Within DFT (LDA), Ni on the Cu site (NiCu) in Cu1 S2 in Pa$\bar{3}$, #205 (1 in 8) (remark: doubtful: it includes the strain energy of another functional's geometry) is found to have a substitution energy of -0.73 eV.
Within DFT (PBEsol), Cl on the S site (ClS) in a sheet of Ge1 S1 (1 in 16) (remark: doubtful: it includes the strain energy of another functional's geometry) is found to have a substitution energy of 0.52 eV.
S substituting for N in Si2N2O in Cmc21 (1 in 12) was studied in DFT (PBEsol) (remark: doubtful: it includes the strain energy of another functional's geometry), where its substitution energy equals 4.89 eV.
Within r²SCAN+D3(BJ)-ATM, In substituting for Ge in ZrGeO4 in P4/nbm (1 in 4) is found to have a substitution energy of 2.64 eV.
Zn on the Co site (ZnCo) in Al3 Co1 in P4/mmm, #123 (1 in 8) was studied in DFT (r2SCAN), where its substitution energy equals 1.37 eV.
Within DFT (r2SCAN), Hf on the Sc site (HfSc) (site 3 of 4) in In1 N6 Sc4 Y1 in Cm, #8 (1 in 8) (remark: doubtful) is found to have a substitution energy of 0.12 eV.
Within DFT (LDA), Bi on the Ge site (BiGe) in ordered Ge$_{0.125}$Si$_{0.875}$ in P3m1, #156 (1 in 4) (remark: doubtful: it includes the strain energy of another functional's geometry) is found to have a substitution energy of 1.52 eV.
As on the S site (AsS) (next to 3 Mo) in Mo1 S2 Se6 W3 in P3m1, #156 (1 in 6) was studied in DFT (LDA) (remark: doubtful: it includes the strain energy of another functional's geometry), where its substitution energy equals 2.03 eV.
Within DFT (r2SCAN), Ag substituting for Ru in marcasite-type RuSb2 in Pnnm (1 in 8) (remark: doubtful: it includes the strain energy of another functional's geometry) is found to have a substitution energy of 1.66 eV.
Mn substituting for Hg (next to 3 S and 1 Te) in Hg3S2Te in P3m1 (1 in 12) was studied in PET-OMat-S+D3(BJ) (machine-learned potential), where its substitution energy equals -0.63 eV.
Within MACE-MPA-0 (machine-learned potential), Al on the Si site (AlSi) (7-fold site) in Ni1 Si4 Ti1 in R$\bar{3}$m, #166 (1 in 16) is found to have a substitution energy of 0.40 eV.
Within DFT (PBE), Ga substituting for Zn (9-fold site) in Zn5In in R32 (1 in 20) (remark: doubtful) is found to have a substitution energy of 0.18 eV.
Within r²SCAN+rVV10, O on the F site (OF) in rutile-type NiF$_2$ (under -0.8% of biaxial strain in the (001) plane, 1 in 16) (remark: doubtful: it includes the strain energy of another functional's geometry) is found to have a substitution energy of 2.45 eV.
Within r²SCAN+D3(BJ)-ATM, P substituting for N (site 2 of 2) in Ta5NbN3 in Cm (1 in 9) (remark: doubtful: it includes the strain energy of another functional's geometry) is found to have a substitution energy of 3.74 eV.
Within SevenNet-l3i5 (machine-learned potential), Li on the Ni site (LiNi) in Al1 Ni1 in R$\bar{3}$m, #166 (1 in 16) is found to have a substitution energy of 0.76 eV.
Sn on the Si site (SnSi) in orthorhombic SiS$_2$ (1 in 16) was studied in PBE+D3(BJ), where its substitution energy equals 1.39 eV.
Within SevenNet-l3i5 (machine-learned potential), Cl on the N site (ClN) in anti-NiAs-type NbN (1 in 18) is found to have a substitution energy of 2.48 eV.
Within DFT (LDA), La on the Mg site (LaMg) in ordered Mg$_{0.25}$Zn$_{0.75}$O in P3m1, #156 (1 in 4) is found to have a substitution energy of 0.39 eV.
Within DFT (PBEsol), As on the Ge site (AsGe) (site 1 of 3) in ordered Ge$_{0.75}$Si$_{0.25}$ in P$\bar{6}$m2, #187 (1 in 24) is found to have a substitution energy of 0.31 eV.
F on the O site (FO) (6-fold site) in hexagonal Y$_2$O$_3$ in P$\bar{3}$m1, #164 (under +1% of biaxial strain in the (0001) plane, 1 in 18) was studied in DFT (PBE), where its substitution energy equals 1.35 eV.
Within MACE-MPA-0 (machine-learned potential), In on the Zn site (InZn) (site 1 of 2) in Cd1 O3 Zn2 in P3m1, #156 (1 in 8) is found to have a substitution energy of -0.01 eV.
Se on the S site (SeS) in Nb1 S2 Sn1 in P6$_3$/mmc, #194 (1 in 16) was studied in DFT (PBE) (remark: doubtful: it includes the strain energy of another functional's geometry), where its substitution energy equals 0.51 eV.
P on the C site (PC) (next to 3 Hf and 3 Zr) in C3 Hf2 Zr1 in P$\bar{3}$m1, #164 (1 in 12) was studied in PET-MAD-S 1.6 (machine-learned potential), where its substitution energy equals 0.05 eV.
Within DFT (PBEsol), Hg on the Ag site (HgAg) (site 2 of 2) in Ag2 Ge1 K2 O6 Si1 in C2, #5 (1 in 6) is found to have a substitution energy of 0.83 eV.
C on the N site (CN) in delta-WN (1 in 18) was studied in LAK (remark: doubtful: it includes the strain energy of another functional's geometry), where its substitution energy equals -0.64 eV.
Within DFT (PBEsol), Ag on the Pd site (AgPd) in MnP-type PdSi (1 in 16) is found to have a substitution energy of 1.97 eV.
Si on the Ge site (SiGe) (site 1 of 2) in ordered Sn$_{0.25}$Ge$_{0.75}$Se$_2$ in P$\bar{4}$, #81 (1 in 6) was studied in DFT (PBEsol), where its substitution energy equals -0.56 eV.
Pb on the Al site (PbAl) (site 2 of 3) in Al3 Mg5 in Amm2, #38 (1 in 24) was studied in PBE+D3(BJ) (remark: doubtful: it includes the strain energy of another functional's geometry), where its substitution energy equals 0.03 eV.
Ta on the Sr site (TaSr) in Pt2 Sr1 in Fd$\bar{3}$m, #227 (1 in 8) was studied in DFT (PBEsol), where its substitution energy equals 3.20 eV.
Within DFT (PBEsol), Br on the Se site (BrSe) in Cd1 Hg1 Se1 Te1 in R3m, #160 (1 in 7) is found to have a substitution energy of -0.17 eV.
La on the Y site (LaY) (site 3 of 3) in O6 Sc1 Y3 in R3, #146 (1 in 9) was studied in DFT (PBE), where its substitution energy equals 0.35 eV.
Within DFT (PBE), P on the C site (PC) (site 1 of 6) in C6 Si5 Sn1 in P3m1, #156 (1 in 18) is found to have a substitution energy of 1.77 eV.